First-principles data

Crystal, Case, Method, Net spin on the atom (in its Voronoi cell) [electrons], Net p spin on the atom (in its PAW sphere) [electrons], Net d spin on the atom (in its PAW sphere) [electrons]
m-HfO₂, "Nb_Hf-Fᵢ associate, charge +1, spin 1/2, about C1 symmetry, nucleus: Hf with 7 O at 2.04 to 2.24 Å, 4.23 Å from the atom with the most spin", HSE06, 0.005, 0.001, 0.004